compound; system; theory; remark; common logarithm of the rate coefficient in s⁻¹ for reaction from the adsorbed state at T = 100 °C; common logarithm of the rate coefficient in s⁻¹ for reaction from the adsorbed state at T = 200 °C; common logarithm of the rate coefficient in s⁻¹ for reaction from the adsorbed state at T = 300 °C; common logarithm of the rate coefficient in s⁻¹ for reaction from the adsorbed state at T = 400 °C
bare α-Al2O3(0001); reaction WCl5 → WCl4* + Cl* (dissociative adsorption), cell area 1.37 nm²; transition-state theory on r2SCAN+rVV10; this method missed its lab check on barriers; 9.5; 10.1; 10.5; 10.7